First-principles data

elemental tantalum (Ta) [Im-3m, #229], vanadium replacing tantalum at the 71-degree mixed (1/2)⟨111⟩ dislocation, b = 1/2⟨111⟩, line direction ⟨111⟩, slip plane (110), defect spacing of 8.5 Å along the line
functional: r2SCAN on PBEsol geometries
remark: this method missed its lab check
defect–dislocation interaction energy, with attraction counted as positive: 0.53 eV

pristine TiN (100) facet, surface Ti atom (bonded to 5 N, and to Si of the adsorbate; level with the adsorbate-free surface's top heavy atom) beside the adsorbed product of the step SiH4 → SiH3* + H*, coverage = 0.86/nm2
functional: r2SCAN on r2SCAN+rVV10 geometries
remark: the program warned about the relaxation's electronic state; the product may have lower forms
Q_Bader of Ti (ground state): 1.80 e
final-state partial charge on Ti from Bader analysis, including the charge of the core hole: 1.41 e

fluorinated wurtzite ZnO(10-10) (F coverage 11.9 nm⁻²), Cl atom (in Cl2HSi; bonded to Si; Cl-Si 2.07 Å) of reacted SiHCl3 (split into Cl2HSi (on O) and Cl (on Zn)), coverage = 0.75/nm2
functional: PBEsol ΔSCF on r2SCAN+rVV10 geometries
remark: its lab check passed, but had no case like this; the surface is metastable, as it has a lower form; other products may be lower
BE(Cl 2p3/2) relative to E_vac of the surface prior to adsorption (single-line experimental calibration): 206.78 eV

3C-carborundum, Al incorporated on the Si sublattice neighboring antisite C on the Si sublattice, energetically preferred configuration in each charge state
functional: DD-r2SCAN
remark: not checked against measurements
lowest principal elastic dipole moment at charge -1 and EF = Ev (positive sign: defect expands the lattice): -9.6 eV
middle eigenvalue of the elastic dipole tensor, charge state -1, EF at the valence band maximum (positive for lattice expansion): -8.9 eV
largest eigenvalue of the defect force-dipole tensor at charge -1, with the Fermi level at the valence band edge (positive when the defect expands the lattice): -7.5 eV